amorphous phase of SiO2, reaction Si-O + HBr → Si-Br + H-O of one molecule with one Si-O bond, at one Si–O–Si linkage of 143°, 1.62 Å breaking bond selected for a low-energy final state, target Si bonded to 4 O, leaving O to 2 Si | rev-vdW-DF2 on r²SCAN+rVV10 geometries (remark: not checked against measurements; a learned potential made the glass) | energy of the molecule beside the bond before it reacts (relative to the free gas and the empty glass): -0.25 eV
SiN:H (amorphous, H content 20 at.%, model Si44N62H26), reaction Si-N + CH3OH → Si-OCH3 + H-N of one molecule with one Si-N bond, at one 1.79 Å bond picked for a low transition state and for a low product, with the attacked Si bonded to 1 H and 3 N, and the leaving N to 1 H and 2 Si at angles of 109° and 136° to the bond | r²SCAN+rVV10 (remark: not checked against measurements; the glass is a bond-switching model; includes a lasting rearrangement of the glass) | energy of the molecule beside the bond before it reacts (relative to the free gas and the empty glass): 0.10 eV
porous organosilicate glass (SiCOH) with two methyl groups to three Si (modelled as Si27C18O45H54), reaction Si-O + HCl → Si-Cl + H-O of one molecule with one Si-O bond, at one 1.62 Å bond picked as typical, with the attacked Si bonded to 3 O and 1 C, and the leaving O to 2 Si at an angle of 141° to the bond | rev-vdW-DF2 on r²SCAN+rVV10 geometries (remark: not checked against measurements; the glass is a bond-switching model) | energy of the molecule beside the bond before it reacts (relative to the free gas and the empty glass): -0.34 eV
Si32C16O48H32 supercell representing OSG (SiCOH) with one CH2 bridge per three oxygen bridges, reaction Si-O + HF → Si-F + H-O of one molecule with one Si-O bond, for one representative 1.63 Å Si–O bond, attacked Si coordinated by 4 O, leaving O by 2 Si, Si–O–Si angle 144° | r²SCAN+rVV10 (remark: not checked against measurements; the glass is a bond-switching model) | energy of the molecule beside the bond before it reacts (relative to the free gas and the empty glass): -0.51 eV